First-principles data

| crystal | case | theory | remark | result |
|---|---|---|---|---|
| wurtzite GaN(0001) film sandwiched between Ti-terminated TiN(111) electrodes under short-circuit conditions | 8 cation planes thick, rock-salt TiN strained to fit the film, abrupt single-domain model, at the interface that the polarization points away from | r²SCAN+rVV10 | not checked against measurements; the electrode is strained by up to 6.6% | interlayer spacing between the last cation layer of the film and the first electrode layer 2.64 angstrom; rumpling of the electrode's first atomic plane 0.00 angstrom; QTAIM charge per unit area on the closer half of the electrode 5.53 e/nm²; mean Bader charge q_Bader of the film's outermost N -1.66 e; maximum height of the film's N atoms above its outermost cation plane 0.64 angstrom |
| SrMoO₃(001)/wz-Al₀.₆₇Sc₀.₃₃N(0001)/SrMoO₃(001) heterostructure in short circuit with MoO₂ electrode termination at both interfaces | 8 cation planes thick, ordered alloy with zigzag chains of the rarer cation, cubic perovskite SrMoO3 strained to fit the film, single domain, polarity named as it started, at the interface that the polarization points away from | r²SCAN+rVV10 | not checked against measurements; the film didn't stay uniform, so its phase and any polarization are only the starting ones; an electrode reconstructed; an interface reacted | interlayer spacing between the last cation layer of the film and the first electrode layer 2.55 angstrom; rumpling of the electrode's first atomic plane 2.87 angstrom; QTAIM charge per unit area on the closer half of the electrode 0.33 e/nm²; mean Bader charge q_Bader of the film's outermost N -1.88 e; maximum height of the film's N atoms above its outermost cation plane 2.50 angstrom |
| short-circuited W(110)/Hf₀.₅Zr₀.₅O₂(001)/W(110) capacitor with a polar Pca2_1 film | 8 cation planes thick, ordered alloy, bcc W strained to fit the film, abrupt single-domain model, polarization counted from cubic fluorite, with La in place of all the outermost cations and 1/2 O removed for each outermost cation at its top interface, polarized away from the top interface, at the interface that the polarization points away from | r²SCAN+rVV10 | not checked against measurements; the film reconstructed here | interlayer spacing between the last cation layer of the film and the first electrode layer 3.21 angstrom; rumpling of the electrode's first atomic plane 0.43 angstrom; QTAIM charge per unit area on the closer half of the electrode 1.68 e/nm²; mean Bader charge q_Bader of the film's outermost O -1.20 e; maximum height of the film's O atoms above its outermost cation plane 1.96 angstrom |
| short-circuited CoSi₂(001)/Hf₀.₅Zr₀.₅O₂(001)/CoSi₂(001) capacitor with a ferroelectric Pca2_1 film and Si-terminated electrodes | 10 cation planes thick, ordered alloy, fluorite-type CoSi2 strained to fit the film, abrupt single-domain model, polarization counted from cubic fluorite, at the interface that the polarization points toward | r²SCAN+rVV10 | not checked against measurements; the electrode is strained by up to 5.1% | interlayer spacing between the last cation layer of the film and the first electrode layer 2.31 angstrom; rumpling of the electrode's first atomic plane 0.07 angstrom; QTAIM charge per unit area on the closer half of the electrode 1.62 e/nm²; mean Bader charge q_Bader of the film's outermost O -1.49 e; maximum height of the film's O atoms above its outermost cation plane 0.62 angstrom |
| a shorted capacitor of polar (Pca21) HfO2 (001) between TaN(001) electrodes | 8 cation planes thick, rock-salt TaN strained to fit the film, abrupt single-domain model, polarization counted from cubic fluorite, at the interface that the polarization points toward | r²SCAN+rVV10 | not checked against measurements; the electrode is strained by up to 6.4%; an electrode reconstructed; the film reconstructed here | interlayer spacing between the last cation layer of the film and the first electrode layer 2.41 angstrom; rumpling of the electrode's first atomic plane 1.45 angstrom; QTAIM charge per unit area on the closer half of the electrode -0.89 e/nm²; mean Bader charge q_Bader of the film's outermost O -1.32 e; maximum height of the film's O atoms above its outermost cation plane 0.69 angstrom |
| wurtzite ZnO(0001) film sandwiched between N-terminated TaN(111) electrodes under short-circuit conditions | 8 cation planes thick, rock-salt TaN strained to fit the film, abrupt single-domain model, at the interface that the polarization points toward | r²SCAN+rVV10 | not checked against measurements; an electrode reconstructed | interlayer spacing between the last cation layer of the film and the first electrode layer 2.00 angstrom; rumpling of the electrode's first atomic plane 0.00 angstrom; QTAIM charge per unit area on the closer half of the electrode -1.77 e/nm²; mean Bader charge q_Bader of the film's outermost O -1.26 e; maximum height of the film's O atoms above its outermost cation plane -0.65 angstrom |
| short-circuited SrRuO₃/BaTiO₃/SrRuO₃ (001) capacitor with a tetragonal P4mm film and RuO₂-terminated electrodes | 17 cation planes thick, ending in BaO, cubic perovskite SrRuO3 strained to fit the film, abrupt single-domain model, with La in place of all the outermost cations at its top interface, polarized away from the top interface, reached by spontaneous reversal from the opposite polarity, at the interface that the polarization points toward | r²SCAN+rVV10 | not checked against measurements | interlayer spacing between the last cation layer of the film and the first electrode layer 1.95 angstrom; rumpling of the electrode's first atomic plane 0.02 angstrom; QTAIM charge per unit area on the closer half of the electrode -2.28 e/nm²; mean Bader charge q_Bader of the film's outermost O -1.19 e; maximum height of the film's O atoms above its outermost cation plane -0.14 angstrom |
| a shorted capacitor of tetragonal (P4mm) PbTiO3 (001) between Pt(001) electrodes | 17 cation planes thick, ending in TiO2, fcc Pt strained to fit the film, abrupt single-domain model, with Zr in place of all the outermost cations at its top interface, polarized toward the top interface, at the interface that the polarization points toward | r²SCAN+rVV10 | not checked against measurements | interlayer spacing between the last cation layer of the film and the first electrode layer 2.38 angstrom; rumpling of the electrode's first atomic plane 0.00 angstrom; QTAIM charge per unit area on the closer half of the electrode -3.81 e/nm²; mean Bader charge q_Bader of the film's outermost O -1.29 e; maximum height of the film's O atoms above its outermost cation plane -0.69 angstrom |